Calculated properties

At the PBEsol level, trigonal Co-V-Sn compound Co3V4Sn4 (space group P3m1, trigonal) (using the Co3Ni4Sn4 cell parameters) (remark: doubtful: the run may have ended in a false, metastable or unconverged electronic or spin state) shows a spin polarization near EF of -6.90 % and a max. atomic spin moment ms of 0.614 μB. At the PBE level, tetragonal FeSrNC2 (space group P4/mmm, tetragonal) (using the SrFeNO2 cell parameters) (remark: doubtful) shows a spin polarization near EF of 25.56 %. At the PBE level, tetragonal V-Mn-Al compound VMn2Al (space group P42/mmc, tetragonal) (remark: doubtful: the average over energy may be far from the value at the Fermi level itself, and can even change the other way) shows a spin polarization near EF of -69.29 %. According to WC, C15b Ni4GdMg has a spin polarization near EF of 0.95 % and a max. atomic spin moment ms of 6.959 μB. At the PBEsol level, a two-dimensional crystal of manganese monotelluride shows a spin polarization near EF of 60.13 % and a max. atomic spin moment ms of 1.587 μB. According to PBEsol, tetragonal Ba2TiRuO6 (barium titanium ruthenium oxide) (space group P4/mmm, tetragonal) (-1.5% isotropic strain within the (001) plane) (remark: doubtful: the run may have ended in a false, metastable or unconverged electronic or spin state) has a spin polarization near EF of 9.65 %. At the PBEsol level, tetragonal Ce-Pd-Ga compound CePd2Ga2 (space group P4/nmm, tetragonal) (+1.5% isotropic strain within the (110) plane) shows a spin polarization near EF of 47.79 %, a max. atomic spin moment ms of 0.578 μB, a ΔE vs. the undeformed cell of 1.364 meV atom⁻¹ and an average in-plane stress (tensile positive) of 1.225 GPa. At the PBE level, tetragonal La2MnAlO6 (lanthanum manganese aluminum oxide) (space group P4/mmm, tetragonal) (remark: doubtful) shows a spin polarization near EF of 17.35 %.